TiMoN₂ (space group P6̄m2) (+2% biaxial strain parallel to (0001)) was studied in r²SCAN, where its density of electronic states g(E) within roughly 0.2 eV on either side of the Fermi level equals 0.332 states/eV per atom and its average band velocity magnitude at EF equals 2.043 10⁵ m/s.
Within PBE+D3(BJ), TaWS₄ (space group P6̄m2) is found to have a density of electronic states g(E) within roughly 0.2 eV on either side of the Fermi level of 0.387 states/eV per atom.
B2 RuAl (space group Pm3̄m) (uniaxial strain ∥ [001]: +2.4%) was studied in LDA+SOC, where its density of electronic states g(E) within roughly 0.2 eV on either side of the Fermi level equals 0.801 states/eV per atom and its average band velocity magnitude at EF equals 5.392 10⁵ m/s.
In₃O₄Cl (space group P4/mmm) was studied in SCAN (remark: doubtful), where its density of electronic states g(E) within roughly 0.2 eV on either side of the Fermi level equals 0.014 states/eV per atom.